Si vacancy with added 3 H near the interface of pseudomorphic Si0.5Ge0.5 on Si(001), 3.4 Å from interface 1 on the Si side by DFT-HSE06 (remark: one site in one model; not checked against measurements) -> binding energy (positive if bound) relative to 3 separate atoms of interstitial H 6.8 Å into the Si (Fermi level at the VBM of Si0.5Ge0.5) 6.37 eV, binding energy (positive if bound) relative to 3 separate atoms of interstitial H 6.8 Å into the Si (Fermi level at mid-gap of Si0.5Ge0.5) 6.70 eV, binding energy (positive if bound) relative to 3 separate atoms of interstitial H 6.8 Å into the Si (Fermi level at the CBM of Si0.5Ge0.5) 5.19 eV